DFT results

compound & space group & theory & zero-frequency electronic refractive index & ε$_{∞}$ & 589 nm refractive index & photon energy hν at the 1 per micron onset of direct absorption [eV] & calculated offset of the absorption onset above the band gap [eV] & photon energy hν at the 10 per micron onset of direct absorption [eV] \\
\hline
FrPaTe$_{3}$ & Pm$\bar{3}$m & r2SCAN+rVV10 shifted to the HSE06 gap & 3.51 & 12.3 & 2.68 & 0.91 & 0.06 & 0.97 \\